Calculated properties

| Formula | Space group | Case | Method | Remark | Result |
|---|---|---|---|---|---|
| gas-phase ligand-exchange reaction WCl6 + AlI3 → WCl5I + AlClI2 | - | - | ωB97X-D3(BJ) | - | internuclear separation of the reacting W–Cl bond in the first reactant 2.27 Å; Mayer bond order (MBO) of the reactive W–Cl bond in the first reactant 1.17; q_Hirshfeld(W) in the first reactant 0.57 e; r(Al-I) for the reacting bond of reactant 2 2.43 Å; Mayer bond index for the Al-I bond that reacts in the second reactant 1.29; Hirshfeld charge at the Al center of the second reactant 0.35 e |
| OH-terminated α-cristobalite SiO2(101) with 4.9 single Si-OH groups per nm² | - | band of the Hf-Cl stretch of Cl bonded to Hf (one mode per cell) at the reacting site after the step O-HfCl3* + H2O → O-HfCl2(OH)* + HCl (earlier: HfCl4 binds at O-H and loses Cl as HCl), supercell cross-section 1.6 nm² | r2SCAN+rVV10 | the product may have lower forms; less sure, as it couples to atoms that were held | relative contribution of the named vibration to the band 77 % |
| pair of neutral N and Fe atoms in vacuum | - | lowest-energy electronic solution found, vs. two non-interacting atoms | scalar-relativistic LDA | not checked against measurements | pair interaction energy at an interatomic distance of 0.4 Å 741.1 eV; pair interaction energy at an interatomic distance of 0.45 Å 532.8 eV; pair interaction energy at an interatomic distance of 0.5 Å 380.8 eV; pair interaction energy at an interatomic distance of 0.6 Å 191.0 eV; pair interaction energy at an interatomic distance of 0.7 Å 97.04 eV; pair interaction energy at an interatomic distance of 0.8 Å 49.85 eV |
| Y3NiAl3Ge2 | P-62m | cell and coordinates from the r²SCAN meta-GGA | DFT-PBEsol | - | ballistic conductance per unit area across the (0001) plane 0.258 ×10¹⁵ S/m²; ballistic conductance per unit area across the (10-10) plane 0.367 ×10¹⁵ S/m²; ballistic conductance per unit area across the (11-20) plane 0.368 ×10¹⁵ S/m²; ballistic conductance per unit area across the (10-11) plane 0.321 ×10¹⁵ S/m² |